Computed values

K2H2Te (space group C2/c) was studied in PET-OMat-S (machine-learned potential) (remark: without LO-TO splitting), where its top optical phonon equals 4147 cm-1.
Within DFT-r2SCAN, Sc3Ni2Si4 (space group C2/m) is found to have a mean distance from the Ni site to its 3 nearest neighbours of 2.270 Å.
Cu7Al (space group I4/mmm) was studied in OFR2 (remark: doubtful: it includes the strain energy of another functional's geometry), where its energy of formation equals -0.1 eV/atom.
Within DFT-r2SCAN, BaSrAu2Sn (space group Cm) is found to have an energy of formation of -0.8 eV/atom.